First-principles data

| Formula | System | Theory | Remark | QTAIM atomic charge of C [e] |
|---|---|---|---|---|
| substitutional C at the N site in an amorphous HfO2 stack between TiN(001) electrodes | outermost electrode layer at interface 1, site coordinated by 5 Ti, 8.6×10¹³ cm⁻² | DFT-PBEsol | one site in one model | -1.66 |